NbCl5* dissociation into NbCl4* and Cl* on Si-terminated NbSi2(10-12) with 9.8 preadsorbed H atoms per nm², surface cell area 1.53 nm² / harmonic transition-state theory on optB88-vdW//rev-vdW-DF2 (remark: the same calculation in rev-vdW-DF2 missed its lab check on clean surfaces' barriers; the surface itself rearranges; the layer rearranges into a higher form than its reference, and a lower one may exist; may be too fast, as any rise to the separated fragments isn't counted) / base-10 logarithm of the forward reaction rate constant in s⁻¹ at 200 °C 10.5 / base-10 logarithm of the forward reaction rate constant in s⁻¹ at 300 °C 10.9 / base-10 logarithm of the forward reaction rate constant in s⁻¹ at 400 °C 11.2 / log10 of the reactive sticking probability at 300 °C, assuming no blocking by the layer 0.0
(110) CuCl surface, ligand transfer Cl* + Htfac → tfac* + HCl (tfac = trifluoroacetylacetonate), which hands tfac to a top Cu atom (originally bonded to 3 Cl), 1.60 nm² surface cell / RPBE//r²SCAN+rVV10 (remark: not checked against measurements; the whole slab distorted, so it may not be the real surface) / initial-state adsorption energy E_ads (negative values indicate binding) 0.54 eV / ΔE_rxn (separated reactants → separated products) 1.60 eV / energy change from the separated reactants to the products as adsorbed, desorption not included 1.97 eV / reaction energy ΔE = E(separated products) − E(separated reactants), lowest-energy surface structure found 1.58 eV
tetragonal ZrSiO4 (space group I41/amd), Ta at an interstitial site / DD-RSH-CAM (remark: a lower state may be missing; spin-orbit coupling matters here, and is left out; less sure for a partly filled d or f shell; a charge may not be stable; this method missed its lab check) / (4+/3+) thermodynamic transition level above the valence band edge 4.00 eV / (4+/3+) thermodynamic transition level below the conduction band edge 4.00 eV
w-ZnO:Cd with Cd at 25% of cation sites, (0001)-oriented film at -1% biaxial strain, single Zn36Cd12O48 special quasirandom structure, lowest unconstrained polarization-switching path found for 48 formula units / r²SCAN+rVV10 (remark: not checked against measurements) / polarization reversal barrier 65.7 meV per formula unit
amorphous mixed oxide of indium, gallium and zinc in the atomic proportions 3:1:1, O atom (bonded to 4 In; 2.76 Å from the defect) at an O vacancy holding one H (charge -1; as H on metal; the missing O was bonded to 4 In; nearest metals In at 2.1 Å, In at 2.1 Å, In at 2.5 Å, In at 2.6 Å and In at 2.8 Å) / LAK on r²SCAN geometries (remark: such values missed their lab check; a learned potential made the glass; it may ionize in a larger cell; metals trap two of the electrons, and in HSE06 such forms are almost never as stable as charge +1) / ¹⁷O NMR quadrupolar coupling parameter C_Q -2.62 MHz
(Ca, Hf)-codoped w-GaN with Ca on 16.7% and Hf on 16.7% of cation sites, biaxially strained (0%) (0001) film, single Ga32Ca8Hf8N48 SQS, coherent polarization reversal through the layered hexagonal phase / DFT (LDA) (remark: the same calculation in r2SCAN+rVV10 missed its lab check; real films switch at far lower fields) / theoretical intrinsic coercivity from the steepest slope of the polarization-reversal path, forward 25.4 MV/cm / intrinsic coercive field from max. dE/dP along the path, backward switching 26.1 MV/cm
fluorine-terminated m-ZrO2(-111) with a F surface density of 18.0 nm⁻², reaction Zr* + F* + HNMe2(g) → Zr(NMe2)* + HF(g) at a top Zr atom (originally bonded to 6 F; already out on the surface, 6.4 Å from its lattice site), after surface restructuring, in a cell of 1.33 nm² / ωB97M-V//r²SCAN+rVV10 (remark: not checked against measurements; includes a rearrangement of the surface; the surface has many rebuilt forms, and lower ones may exist; the surface is metastable, as it has a lower form) / ΔE of ligand uptake 0.69 eV
amorphous Si3N4 with 4.3 NH2 and 4.3 NH per nm², etch step (*N)3Si(OH) + H2O(g) → (*N)2Si(OH)2 + *NH (H2O breaking the Si-N back bond), at the Si that starts bonded to O at 1.65, N at 1.74, N at 1.75 and N at 1.77 Å, whose 1.77 Å bond breaks, 1.16 nm² cell / HSE06-D3(BJ)//r²SCAN+rVV10 (remark: its edge-sharing tetrahedra may be unusually reactive; one patch of a glass that a learned potential made; one site of one small amorphous model; the surface is metastable, as it has a lower form) / calculated energy gap Eg of the thin slab with its surface states after reaction, before product desorption 4.54 eV
Ga-Zn-O in the amorphous phase (Ga:Zn at. ratio 5:1), Ga atom (neighbours O at 1.82, 1.84 and 1.95 Å; H at 1.55 Å; nearest metal Ga at 3.12 Å; 1.55 Å from the defect) at an O vacancy holding one H (charge +1; as H on metal; the missing O was bonded to 3 Ga; nearest metals Ga at 1.8 Å, Ga at 2.1 Å, Ga at 2.9 Å, Ga at 3.1 Å and Ga at 3.7 Å) / LAK on r²SCAN geometries (remark: such values missed their lab check; a learned potential made the glass; includes a lasting rearrangement of the glass) / C_Q (e²qQ/h) of ⁷¹Ga -31.4 MHz / ηQ 0.80
the reaction Al(CH3)Cl* → AlCl* + CH3* on Al-terminated Ni2Al3(10-11) / optB88-vdW//rev-vdW-DF2 (remark: the same calculation in rev-vdW-DF2 missed its lab check; the barrier may be too low, as DFT didn't follow the whole path) / activation energy from the adsorbed reactant 0.45 eV
Al–(Me-amd) bond cleavage in Al(Me-amd)I2* on Al-terminated NiAl(100), giving AlI2* + Me-amd*, Me-amd: N,N'-dimethylacetamidinate / r²SCAN+rVV10//rev-vdW-DF2 (remark: the same calculation in rev-vdW-DF2 missed its lab check; a bond is so stretched that an adsorbate may be little more than its pieces; the surface itself rearranges; only an estimate, as no saddle converged; further bonds break past the saddle) / activation energy from the adsorbed reactant 1.15 eV
bare CoSi2(111), ending in a Si-Co-Si trilayer, ordered monolayer of the carboxylic acid C13H26O2 (R-COOH → RCOO* + ½ H2, R = dodecyl), 2-molecule cell, 4.1 molecules/nm² / rev-vdW-DF2 / number of gauche torsions along the tails, Ng 0 per cell / mean number of adsorbate–substrate bonds 2 per molecule / bond length ⟨r(O_mol–Si_surf)⟩ 1.84 angstrom / adsorbate–surface O–Co bond length 1.98 angstrom